First-principles data

Within LDA, Sn substituting for As (site 2 of 6) in In6AlAs6Sb in Cm (1 in 18) (remark: doubtful: it includes the strain energy of another functional's geometry) is found to have a substitutional energy of 1.2 eV.
Within N12, a Cd-on-Cr substitution in A15 Cr₃Ge (1 in 24) (remark: doubtful: it includes the strain energy of another functional's geometry) is found to have a substitutional energy of 3.4 eV.
P substituting for N (next to 1 Ge and 3 Si) in SnGe2Si3N8 in R-3m (1 in 16) was studied in PBEsol, where its substitutional energy equals 2.9 eV.
Within r²SCAN, a Mn-on-Bi substitution in Mg₄Ag₅Bi in #123 (1 in 4) is found to have a substitutional energy of -0.2 eV.